Calculated properties

* Mo(110), with half a layer of O in threefold hollows (2×1), band of the symmetric Mo-O stretch of O bonded to three Mo (8 modes per cell), 1.1 nm² cell: rev-vdW-DF2 (remark: not checked against measurements) surface-normal component of the infrared intensity per cell 35 km/mol
* bare ruthenium (0001) substrate, band of the skeletal bend at CH bonded to two C and Ru (the lower in wavenumber of 2 such; one mode per cell) at the reacting site before the step C5H5* → C5H4* + H* (earlier: Cp is adsorbed alone), 1.0 nm² supercell: rev-vdW-DF2 (remark: not checked against measurements) surface-normal component of the infrared intensity per cell 0.0 km/mol
* amorphous InGaZnO4 with 6.9 OH per nm², band of the O-H stretch of OH bonded to Ga and In (one mode per cell) at the reacting site before the step O-H* + WF6 → O-WF5* + HF, 1.2 nm² cell: PBEsol (remark: not checked against measurements; one small patch, and a learned potential made the glass) surface-normal component of the infrared intensity per cell 12 km/mol
* amorphous SiO2 with 4.1 OH per nm², band of the C-C stretch of CH2 bonded to C and Si (mixed with the C-C stretch of CH3 bonded to C; rock of CH3 bonded to C; one mode per cell) at the reacting site after the step O-H* + Si(nPr)(OMe)3 → O-Si(nPr)(OMe)2* + MeOH, 1.5 nm² cell: PBEsol (remark: not checked against measurements; one small patch, and a learned potential made the glass; another conformer than in r2SCAN+rVV10; the product may have lower forms; rough, from few k-points) absolute IR intensity A per cell (E ∥ surface, both directions summed) 4.9 km/mol
* clean (2 × 1) Si(001) surface, band of the bend of OH bonded to Si (mixed with the Si-O stretch of OH bonded to Si; one mode per cell) at the reacting site after the step H2O(g) → OH* + H* (at the two atoms of one dimer (bare Si and bare Si)), 2.4 nm² supercell: r2SCAN+rVV10 (remark: not checked against measurements; the product may have lower forms) surface-normal component of the infrared intensity per cell 85 km/mol
* bare rhodium (111) substrate, band of the rock of CH3 bonded to Al (mixed with the Al-C stretch of CH3 bonded to Al; 2 modes per cell) at the reacting site after the step AlMe3 → AlMe2* + Me*, 1.0 nm² supercell: r2SCAN+rVV10 (remark: not checked against measurements; the product may have lower forms) surface-normal component of the infrared intensity per cell 1.2 km/mol
* hydroxylated α-Al2O3(0001) with a bridging OH density of 15.3 nm⁻², band of the bend of OH bonded to two Al (the higher in wavenumber of 2 such; 5 modes per cell) at the reacting site before the step O-H* + RuCp2 → O-Ru(C5H5)* + CpH, 1.4 nm² supercell: PBEsol (remark: not checked against measurements) surface-normal component of the infrared intensity per cell 51 km/mol
* β-Si3N4(0001) covered with NH2 (6.0 nm⁻²) and NH (6.0 nm⁻²), band of the rock of NH2 bonded to Si (3 modes per cell) at the reacting site before the step N-H* + SiPh(OMe)3 → N-SiPh(OMe)2* + MeOH, 1.5 nm² supercell: rev-vdW-DF2 (remark: not checked against measurements) surface-normal component of the infrared intensity per cell 3.7 km/mol